## orthorhombic Li4ZnP2 (Pmm2)
a learned potential, Reuss's bound at 300 K, on a structure that the potential relaxed and DFT didn't results
MLIP-predicted bulk modulus (Reuss average) at 300 K: 48.7 GPa

## tetragonal LiCu2Ga4 (P4/mmm)
a learned potential, Reuss's bound at 300 K, on a structure that the potential relaxed and DFT didn't results
MLIP-predicted bulk modulus (Reuss average) at 300 K: 63.6 GPa

## tetragonal HoCoPd8 (P4/m)
a learned potential, Reuss's bound at 300 K, on a structure that the potential relaxed and DFT didn't results
MLIP-predicted bulk modulus (Reuss average) at 300 K: 154.5 GPa

## Rb5AgSb2 (R-3m)
a learned potential, Reuss's bound at 300 K, on a structure that the potential relaxed and DFT didn't results
MLIP-predicted bulk modulus (Reuss average) at 300 K: 13.3 GPa

## hexagonal Zr3Ti2Ir3N (P63/mcm)
a learned potential, Reuss's bound at 300 K, on a structure that the potential relaxed and DFT didn't results
MLIP-predicted bulk modulus (Reuss average) at 300 K: 206.5 GPa

## cubic PaRhPb (F-43m)
PET-MAD, Reuss's bound at 300 K, on a structure that the potential relaxed and DFT didn't results
MLIP-predicted bulk modulus (Reuss average) at 300 K: 111.6 GPa

## hexagonal MoGa2Al3 (P6322)
a learned potential, Reuss's bound at 300 K, on a structure that the potential relaxed and DFT didn't results
MLIP-predicted bulk modulus (Reuss average) at 300 K: 114.4 GPa

## rhombohedral Ni3MnO4 (R-3m)
a learned potential, Reuss's bound at 300 K, on a structure that the potential relaxed and DFT didn't results
MLIP-predicted bulk modulus (Reuss average) at 300 K: 192.2 GPa

## half-Heusler ZrIrSb
PET-OMAD, Reuss's bound at 300 K (on a structure that the potential relaxed and DFT didn't) results
MLIP-predicted bulk modulus (Reuss average) at 300 K: 145 GPa

## trigonal MoAlSi (P3212)
PET-OMAD, Reuss's bound at 300 K (on a structure that the potential relaxed and DFT didn't) results
MLIP-predicted bulk modulus (Reuss average) at 300 K: 168 GPa

## Tb3HgTl2 (P4/mmm)
a learned potential, Reuss's bound at 300 K, on a structure that the potential relaxed and DFT didn't results
MLIP-predicted bulk modulus (Reuss average) at 300 K: 64.5 GPa

## hexagonal Zr5IrBi3 (P63/mcm)
a learned potential, Reuss's bound at 300 K, on a structure that the potential relaxed and DFT didn't results
MLIP-predicted bulk modulus (Reuss average) at 300 K: 110.9 GPa

## HgInSbTe (R3m)
PET-OMAD, Reuss's bound at 300 K, on a structure that the potential relaxed and DFT didn't results
MLIP-predicted bulk modulus (Reuss average) at 300 K: 40.2 GPa

## cubic Sm3Er3Tl2 (Im-3m)
a learned potential, Reuss's bound at 300 K, on a structure that the potential relaxed and DFT didn't results
MLIP-predicted bulk modulus (Reuss average) at 300 K: 49.1 GPa

## orthorhombic AlRhSb2O8 (Imm2)
a learned potential, Reuss's bound at 300 K, on a structure that the potential relaxed and DFT didn't results
MLIP-predicted bulk modulus (Reuss average) at 300 K: 226.8 GPa

## cubic ErGa3 (Pm-3m)
a learned potential, Reuss's bound at 300 K, on a structure that the potential relaxed and DFT didn't results
MLIP-predicted bulk modulus (Reuss average) at 300 K: 71.1 GPa

## tetragonal ZnGeAs2 (I-42d)
a learned potential, Reuss's bound at 300 K, on a structure that the potential relaxed and DFT didn't results
MLIP-predicted bulk modulus (Reuss average) at 300 K: 71.2 GPa

## Zr3Ti2Sn4 (P63/mcm)
a learned potential, Reuss's bound at 300 K, on a structure that the potential relaxed and DFT didn't results
MLIP-predicted bulk modulus (Reuss average) at 300 K: 108.5 GPa

## monoclinic NbP2 (C2/m)
a learned potential, Reuss's bound at 300 K, on a structure that the potential relaxed and DFT didn't results
MLIP-predicted bulk modulus (Reuss average) at 300 K: 160 GPa

## trigonal Li2Mg4Hf9N14 (P-3m1)
a learned potential, Reuss's bound at 300 K, on a structure that the potential relaxed and DFT didn't results
MLIP-predicted bulk modulus (Reuss average) at 300 K: 193 GPa

## NbPt3 (Pmmn)
PET-OMAD, Reuss's bound at 300 K (on a structure that the potential relaxed and DFT didn't) results
MLIP-predicted bulk modulus (Reuss average) at 300 K: 250 GPa

## orthorhombic SrTcB4 (Pbam)
a learned potential, Reuss's bound at 300 K, on a structure that the potential relaxed and DFT didn't results
MLIP-predicted bulk modulus (Reuss average) at 300 K: 174.4 GPa

## tetragonal Cu4PS (P4/mmm)
a learned potential, Reuss's bound at 300 K, on a structure that the potential relaxed and DFT didn't results
MLIP-predicted bulk modulus (Reuss average) at 300 K: 98.4 GPa

## LuScNi2B8 (Amm2)
PET-OMat, Reuss's bound at 300 K, on a structure that the potential relaxed and DFT didn't results
MLIP-predicted bulk modulus (Reuss average) at 300 K: 190.1 GPa